First-principles data

Formula  Space group  Case  Functional  Remark  Result
Ge₄Se₃S  P1̄, #2  Pdᵢ center, ordered alloy  DFT-HSE06  a lower state may be missing; a charge may not be stable; this method missed its lab check on levels  ZPL (e⁻ capture at q = +1) 1.14 eV; reorganisation energy λ for electron capture by a centre of charge +1 0.34 eV; luminescence peak if a centre of charge +1 captures an electron radiatively 0.80 eV; emission linewidth at 300 K for electron capture by the +1 charge state 0.32 eV
ZrHfO₄  P1̄, #2  Ce_{Zr} center, ordered alloy  DD-RSH-CAM  not checked against measurements  zero-phonon line for hole capture in charge state -1 4.40 eV; Franck–Condon shift for hole capture at charge -1 1.17 eV; ⟨ħω⟩ (h⁺ capture, initial q = -1) 78 meV; HR factor S, lower limit (h⁺ capture, charge state -1) 15.1; classical barrier ΔE_b for non-radiative hole capture in the -1 charge state 2.22 eV; luminescence band maximum for radiative capture of a hole by the defect with charge -1 3.23 eV
Al₃InAs₄  P4̄3m, #215  Li_{In} center, ordered alloy  DD-RSH-CAM  not converged with the cell's size; may be too deep  ZPL (e⁻ capture at q = -1) 1.62 eV; reorganisation energy λ for electron capture by a centre of charge -1 0.35 eV; average vibrational quantum for electron capture by a centre of charge -1 33 meV; lower bound on the HR factor for electron capture at charge -1 10.6; classical barrier for nonradiative electron capture in the -1 charge state 1.17 eV; luminescence peak if a centre of charge -1 captures an electron radiatively 1.27 eV
Al₂SbAs  P4̄m2, #115  Sn_{Sb} center, ordered alloy  DFT-HSE06  not checked against measurements  ZPL (e⁻ capture at q = 0) 0.82 eV; reorganisation energy λ for electron capture by a centre of charge 0 0.26 eV; average vibrational quantum for electron capture by a centre of charge 0 35 meV; lower bound on the HR factor for electron capture at charge 0 7.6; classical barrier for nonradiative electron capture in the 0 charge state 0.29 eV; luminescence peak if a centre of charge 0 captures an electron radiatively 0.55 eV
Zn₇MgSe₈  F4̄3m, #216  Sc_{Mg} center, ordered alloy  DD-RSH-CAM  this method missed its lab check on levels  zero-phonon line for hole capture in charge state 0 3.03 eV; Franck–Condon shift for hole capture at charge 0 0.30 eV; ⟨ħω⟩ (h⁺ capture, initial q = 0) 26 meV; HR factor S, lower limit (h⁺ capture, charge state 0) 11.3; classical barrier ΔE_b for non-radiative hole capture in the 0 charge state 6.28 eV; luminescence band maximum for radiative capture of a hole by the defect with charge 0 2.73 eV
Zn₃MgSe₄  P4̄3m, #215  Oᵢ center, ordered alloy  r2SCAN with HSE06 band edges  a lower state may be missing  ZPL (e⁻ capture at q = +1) 2.46 eV; reorganisation energy λ for electron capture by a centre of charge +1 0.42 eV; average vibrational quantum for electron capture by a centre of charge +1 36 meV; lower bound on the HR factor for electron capture at charge +1 11.6; classical barrier for nonradiative electron capture in the +1 charge state 2.47 eV; emission linewidth at 300 K for electron capture by the +1 charge state 0.37 eV
rhombohedral MoS₂  -  Mn_{Mo} center  DFT-HSE06  this method missed its lab check on levels  ZPL (e⁻ capture at q = 0) 0.73 eV; reorganisation energy λ for electron capture by a centre of charge 0 0.11 eV; average vibrational quantum for electron capture by a centre of charge 0 25 meV; lower bound on the HR factor for electron capture at charge 0 4.5; classical barrier for nonradiative electron capture in the 0 charge state 0.83 eV; luminescence peak if a centre of charge 0 captures an electron radiatively 0.61 eV
zinc-blende CdTe  F4̄3m, #216  Cr_{Cd} center  DFT-HSE06  this method missed its lab check on levels  zero-phonon line for hole capture in charge state -1 1.29 eV; Franck–Condon shift for hole capture at charge -1 0.15 eV; ⟨ħω⟩ (h⁺ capture, initial q = -1) 17 meV; HR factor S, lower limit (h⁺ capture, charge state -1) 9.3; classical barrier ΔE_b for non-radiative hole capture in the -1 charge state 2.08 eV; luminescence band maximum for radiative capture of a hole by the defect with charge -1 1.13 eV
rhombohedral LaAlO3  R-3c  Bi on La's site  DFT-HSE06  a less sure level; a charge may not be stable  zero-phonon line for hole capture in charge state -1 4.96 eV; Franck–Condon shift for hole capture at charge -1 1.16 eV; ⟨ħω⟩ (h⁺ capture, initial q = -1) 60 meV; classical barrier ΔE_b for non-radiative hole capture in the -1 charge state 3.09 eV; luminescence band maximum for radiative capture of a hole by the defect with charge -1 3.79 eV; PL band width W(300 K) for hole capture by the -1 state 0.69 eV
MgAl2O4 spinel  Fd-3m  Bi on Mg's site  DFT-HSE06  -  ZPL (e⁻ capture at q = +2) 5.55 eV; reorganisation energy λ for electron capture by a centre of charge +2 1.06 eV; average vibrational quantum for electron capture by a centre of charge +2 92 meV; lower bound on the HR factor for electron capture at charge +2 11.5; classical barrier for nonradiative electron capture in the +2 charge state 4.76 eV; luminescence peak if a centre of charge +2 captures an electron radiatively 4.49 eV
AlGa₇As₈  F4̄3m, #216  K_{Al} center, ordered alloy  DD-RSH-CAM  may be too deep; a charge may not be stable  ZPL (e⁻ capture at q = -1) 0.83 eV; reorganisation energy λ for electron capture by a centre of charge -1 0.41 eV; average vibrational quantum for electron capture by a centre of charge -1 14 meV; lower bound on the HR factor for electron capture at charge -1 28.7; classical barrier for nonradiative electron capture in the -1 charge state 0.11 eV; luminescence peak if a centre of charge -1 captures an electron radiatively 0.42 eV
ZnMgSe₂  P4̄m2, #115  Niᵢ center, ordered alloy  r2SCAN+rVV10 with HSE06 band edges  a lower state may be missing  zero-phonon line for hole capture in charge state 0 1.71 eV; Franck–Condon shift for hole capture at charge 0 0.35 eV; ⟨ħω⟩ (h⁺ capture, initial q = 0) 29 meV; HR factor S, lower limit (h⁺ capture, charge state 0) 12.0; classical barrier ΔE_b for non-radiative hole capture in the 0 charge state 1.32 eV; PL band width W(300 K) for hole capture by the 0 state 0.33 eV
cristobalite-like GeSe₂  I4̄2d, #122  B_{Se} center  DD-RSH-CAM  a charge may not be stable  zero-phonon line for hole capture in charge state -2 2.27 eV; Franck–Condon shift for hole capture at charge -2 0.57 eV; luminescence band maximum for radiative capture of a hole by the defect with charge -2 1.69 eV; PL band width W(300 K) for hole capture by the -2 state 0.41 eV
CdMg₃Te₄  P4̄3m, #215  Nb_{Cd} center, ordered alloy  DD-RSH-CAM  -  zero-phonon line for hole capture in charge state 0 2.09 eV; Franck–Condon shift for hole capture at charge 0 0.32 eV; ⟨ħω⟩ (h⁺ capture, initial q = 0) 24 meV; HR factor S, lower limit (h⁺ capture, charge state 0) 13.3; classical barrier ΔE_b for non-radiative hole capture in the 0 charge state 2.43 eV; luminescence band maximum for radiative capture of a hole by the defect with charge 0 1.77 eV
zinc-blende BP  F4̄3m, #216  Ce_{B} center  DD-RSH-CAM  not checked against measurements  zero-phonon line for hole capture in charge state 0 0.99 eV; Franck–Condon shift for hole capture at charge 0 0.10 eV; ⟨ħω⟩ (h⁺ capture, initial q = 0) 53 meV; HR factor S, lower limit (h⁺ capture, charge state 0) 1.8; classical barrier ΔE_b for non-radiative hole capture in the 0 charge state 2.00 eV; luminescence band maximum for radiative capture of a hole by the defect with charge 0 0.89 eV
rhombohedral TiBaO₃  R3m, #160  Nᵢ center  DD-RSH-CAM  a lower state may be missing; a charge may not be stable; this method missed its lab check on levels  zero-phonon line for hole capture in charge state +1 2.65 eV; Franck–Condon shift for hole capture at charge +1 2.64 eV